Simulation summary

A-type La2O3, +2% strain along [11-20], no Poisson relaxation by WC (remark: doubtful) -> m_e* 1.32 m_0
BeZn2Se2Te (space group P3m1) by r²SCAN -> m_e* 0.15 m_0
C4H5N2O3P (space group No. 14), pressurized to 2 GPa by DFT-LDA -> m_e* 2.19 m_0
WOBr2I2 (space group No. 1) by MS-B86bl -> m_e* 0.48 m_0